DFT results

reaction Pt(MeCp)(CH3)3* → Pt(MeCp)(CH2)(CH3)2* + H* on Si-terminated PtSi(011) (axes b < a < c) by RPBE//rev-vdW-DF2 (remark: this method puts whole depositions too far uphill) => Δ_rE for separately adsorbed species -0.95 eV
free-standing (111) slab of polar orthorhombic (Pca21) ZrO2 with 5 cation layers, polar c axis, +1.5% in-plane biaxial strain, unpassivated by one-shot HSE06 on r²SCAN+rVV10 orbitals and geometries (remark: this method missed its lab check; the k-mesh can miss a band edge) => bulk-referenced ionization potential of the positively polarized surface 7.38 eV, ionisation potential from the bulk valence band maximum at the negatively polarised face 8.55 eV
decomposition of adsorbed SiH4 to adsorbed SiH3 and adsorbed H on silicon-terminated C54 TiSi2(111) with 17.6 preadsorbed titanium atoms per square nanometer, 1.36 nm² of surface per periodic cell by harmonic transition-state theory on RPBE//rev-vdW-DF2 (remark: the program warned about an electronic state; an adsorbed state may be short-lived; the saddle is mainly another motion than the bond's breaking) => log10 of the reverse rate constant in s⁻¹ at 300 °C, per site at unit coverages -6.5
gas-phase reaction InBr3(NH2Me) → InBr3 + MeNH2 by r²SCAN-D4//PBE0-D3(BJ) (remark: this method missed its lab check) => bond dissociation enthalpy at 298 K 127.0 kJ/mol
the aqueous equilibrium [CdF(H2O)5]⁺ + F⁻ ⇌ [CdF2(H2O)4] + H2O by ωB97M-V/SMD//B3LYP-D4 with no outer waters (remark: this method missed its lab check; the method's mean absolute error on like measurements is 8.1 log units) => log10 of the complex formation constant at 25 °C 9.3, standard Gibbs energy of reaction (Δ_rG°) at 25 °C -53.1 kJ/mol
amorphous HfF4, reaction Hf* + F* + SiCl4(g) → HfCl* + SiFCl3(g) at a top Hf atom (originally bonded to 6 F), 1.39 nm² cell by HSE06-D3(BJ)//r²SCAN+rVV10 (remark: not checked against measurements; one site of one small amorphous model) => ligand uptake energy (negative = exothermic) -0.33 eV
a-HfO2 with a surface OH coverage of 6.7 per nm², (1,3-cyclohexadiene)(p-cymene)ruthenium adsorbed, cell footprint 1.19 nm² by transition-state theory on HSE06-D3(BJ)//r²SCAN+rVV10 (remark: not checked against measurements; one patch of a glass that a learned potential made) => activation energy for molecular desorption from the Arrhenius equation at 250 °C 1.67 eV, 150 °C rate constant for desorption as the intact molecule, as log10(k/s⁻¹) -1.2, 250 °C rate constant for desorption as the intact molecule, as log10(k/s⁻¹) 2.6, 350 °C rate constant for desorption as the intact molecule, as log10(k/s⁻¹) 5.1, 450 °C rate constant for desorption as the intact molecule, as log10(k/s⁻¹) 7.0
La/Mo co-substituted HfO2 (monoclinic, P21/c) with cation fractions of 12.5% and 6.25%, respectively, 0 GPa, Hf26La4Mo2O64 quasirandom supercell, single configuration by r²SCAN+rVV10 (remark: the monoclinic phase is strongly distorted) => monoclinic cell angle 96.4 degrees, volume per cation 36.19 Å³
α-cristobalite SiO2(101) terminated by 4.9 non-geminal single silanol groups per nm², reaction O-HfCl3* + HCOOH → O-HfCl2(O2CH)* + HCl (co-reactant's ligand exchange; following O-H* + HfCl4 → O-HfCl3* + HCl; the grafted Hf is bonded to one O and one OH of the surface), cell cross-section 1.63 nm² parallel to the surface by r²SCAN+rVV10 (remark: the saddle may be that of another motion) => TS distance between the H and Cl atoms that become bonded 1.40 angstrom, TS distance between the Hf and O atoms that become bonded 2.01 angstrom, R(O-H) in the transition-state geometry, bond broken 1.44 angstrom, R(Hf-Cl) in the transition-state geometry, bond broken 4.25 angstrom, lower bound on the size of the imaginary frequency along the reaction coordinate at the TS 27 cm-1
pristine Mo(110), C atom (in C3H7Si; bonded to 2 H and 2 C) of reacted Si(nPr)Cl3 (split into C3H7Si (on Mo) and 3 × Cl (on Mo)), adsorbate coverage of 0.89 per nm² by RPBE ΔSCF on r²SCAN+rVV10 geometries (remark: not checked against measurements; other products may be lower; a charge-transfer final state, so the main line may lie higher) => core-level C 1s binding-energy shift (relative to C bonded to 2 H and 2 C in gaseous Si(nPr)Cl3, after adding the adsorbate-free surface's work function) -1.74 eV
low-density a-InGaZnO4 (ρ = 5.53 g/cm³), O atom (neighbours Ga at 1.82 Å (which has 4 O), Zn at 1.87 Å (4 O), Zn at 1.98 Å (4 O); 2.62 Å from the defect) at interstitial H (charge 0; as H on metal; nearest metals Zn at 1.8 Å, Zn at 1.8 Å, Zn at 3.4 Å, Zn at 3.4 Å and Ga at 3.5 Å) by LAK on r²SCAN geometries (remark: a learned potential made the glass; this form is never the stable one in HSE06) => isotropic hyperfine interaction constant of the ¹⁷O nucleus -27.6 MHz, smallest-magnitude principal value of the ¹⁷O hyperfine tensor -14.2 MHz, intermediate-magnitude principal value of the ¹⁷O hyperfine tensor -14.3 MHz, ¹⁷O hyperfine coupling A_zz (largest-magnitude principal value) -54.2 MHz
amorphous InGaZnO_x (In/Ga/Zn molar ratio 1/3/2), O atom (bonded to 2 Ga and 1 Zn; 3.44 Å from the defect) at interstitial H (charge -1; as a hydroxyl; nearest metals Zn at 2.2 Å, Ga at 2.5 Å, Ga at 2.7 Å, In at 2.8 Å and Ga at 3.0 Å) by r2SCAN (remark: such values missed their lab check; a learned potential made the glass; it may ionize in a larger cell; metals trap two of the electrons, and in HSE06 such forms are almost never as stable as charge +1; includes a lasting rearrangement of the glass) => C_Q (e²qQ/h) of ¹⁷O 4.25 MHz, quadrupolar asymmetry parameter η_Q 0.60
pristine Cu(100), Si atom (in C3H9Si; bonded to 3 C, and to 2 Cu of the surface) of the adsorbed product of the step SiMe3(NMe2) → SiMe3* + NMe2*, adsorbate coverage of 0.99 per nm² by RPBE ΔSCF on r²SCAN+rVV10 geometries (remark: not checked against measurements; the product may have lower forms) => core-level Si 2p3/2 binding-energy shift (relative to Si bonded to N and 3 C in gaseous SiMe3(NMe2), after adding the adsorbate-free surface's work function) -1.76 eV
polar orthorhombic (Pca21) HfO2 with Sr on 3.12% of the cation sites and compensating vacancies on 1.56% of the O sites, (001) film at +1% biaxial strain, one quasi-random Hf31SrO63 cell, uniform polarization reversal with oxygen crossing the cation planes, through Pbcm by r2SCAN (remark: the same calculation in r2SCAN+rVV10 missed its lab check; real films switch at far lower fields) => theoretical intrinsic coercivity from the steepest slope of the polarization-reversal path, forward 19.0 MV/cm, intrinsic coercive field from the maximum slope of the switching path, backward 18.5 MV/cm
*CH2CHC(O)CHCCHC → *CHCHC(O)CHCCHC + *H over Ni(111) by harmonic transition-state theory on RPBE//rev-vdW-DF2 => 200 °C forward rate constant, log10(k/s⁻¹) 3.8, 300 °C forward rate constant, log10(k/s⁻¹) 5.4, 400 °C forward rate constant, log10(k/s⁻¹) 6.6, log10 of the reverse rate constant in s⁻¹ at 300 °C, per site at unit coverages 6.2
one In atom on free-standing monolayer 1T-PtS2 with two S vacancies, one in each face and as close as they can be by rev-vdW-DF2 on r²SCAN+rVV10 geometries (remark: the same calculation in r2SCAN+rVV10 missed its lab check; the empty opening is metastable) => adsorption energy at the most stable site, relative to the isolated atom (positive = bound) 2.94 eV, transition-state energy for penetration relative to the free atom -1.22 eV, lowest-energy-site energy with respect to an adatom on the pristine monolayer -1.35 eV, transition-state energy of through-layer migration, adatom on the pristine layer as reference 0.37 eV
amorphous TiO2 with 4.1 OH per nm², reaction O-H* + Hf(NMe2)4 → O-Hf(NMe2)3* + HNMe2 (Hf(NMe2)4 = tetrakis(dimethylamido)hafnium) at a full inhibitor layer of bis(dimethylamino)dimethylsilane (bound by SiMe2(NMe2)2 + H* → SiC4H12N* + C2H7N; 2.0 per nm²), 1.46 nm² cell by rev-vdW-DF2//r²SCAN+rVV10 (remark: not checked against measurements; one patch of a glass that a learned potential made) => reaction energy with the products still adsorbed, referenced to the separated reactants -1.38 eV, ΔE_rxn (separated reactants → separated products) -0.89 eV
short-circuited Pt(111)/wurtzite Al0.67Sc0.33N(0001)/Pt(111) capacitor, 8 cation planes thick, ordered alloy with zigzag chains of the rarer cation, fcc Pt strained to fit the film, abrupt single-domain model, with 1/3 N removed and 1/3 O added for each outermost cation at its top interface, polarized away from the top interface by r²SCAN+rVV10 (remark: not checked against measurements) => out-of-plane zero-field polarization of the structure at the film center, relative to the layered hexagonal phase 107.7 μC/cm2, mid-film electric displacement 108.3 μC/cm2, ε_zz at the film center (relative to bulk at the same in-plane lattice) 0.1 %, mean out-of-plane polar cation–anion off-centring in the bulk material 0.50 angstrom
O on N's site in a stack of monoclinic ZrO2(010) between TiN(001) electrodes, in the electrode's outer plane at interface 1, at a site bonded to 5 Ti, 9.2×10¹³ per cm² by r2SCAN (remark: one site in one model; the oxide holds a little charge at the Fermi level; only its sign was checked against measurements) => ΔΦ_e, positive for increasing effective work function -0.07 eV
formation of Hhfac* and NH2NH* from hfac* and N2H4* on Ru(0001), Hhfac: hexafluoroacetylacetone (enol), hfac: hexafluoroacetylacetonate by harmonic transition-state theory on r²SCAN+rVV10//rev-vdW-DF2 (remark: the same calculation in rev-vdW-DF2 missed its lab check on barriers; a lower minimum lies just before the saddle) => log₁₀(k_1/s⁻¹), forward step, per site with θ = 1 for each adsorbed reactant, T = 200 °C 9.2, log₁₀(k_1/s⁻¹), forward step, per site with θ = 1 for each adsorbed reactant, T = 300 °C 9.7, log₁₀(k_1/s⁻¹), forward step, per site with θ = 1 for each adsorbed reactant, T = 400 °C 10.1
W-terminated WC-type WC(0001) / bcc W(110) junction, bottom-up layer order, 14:15 surface-cell ratio, up to 1.4% applied strain, close-packed rows parallel by PBEsol (remark: the same calculation in r2SCAN missed its lab check; an idealized interface) => work of adhesion (W_adh) between the lower WC slab and the upper tungsten slab 6.15 J/m2
the reaction Co(tmeda)Cl2* + AlH2* → Co(tmeda)Cl* + AlH2Cl* on Al/Co-terminated CoAl(110), tmeda: tetramethylethylenediamine by optB88-vdW//rev-vdW-DF2 (remark: this method puts whole depositions too far uphill) => Δ_rE for separately adsorbed species -1.41 eV
the gas-phase reaction Te(tBu)2 + HF → Te(tBu)F + isobutane by r²SCAN-D4//PBE0-D3(BJ) (remark: not checked against measurements) => enthalpy change of the reaction at 298 K -9.3 kJ/mol
vacancy-compensated Be-doped wurtzite Al0.67Sc0.33N (Be on 6.25% of cation sites, vacancies on 2.08% of N sites), 0 GPa, Al29Sc16Be3N47 quasirandom supercell, single configuration by r²SCAN+rVV10 => average effective coordination number of Al 3.9, average length of bonds to Al 1.901 angstrom, average effective coordination number of Sc 3.9, average length of bonds to Sc 2.073 angstrom, average effective coordination number of Be 3.0, average length of bonds to Be 1.727 angstrom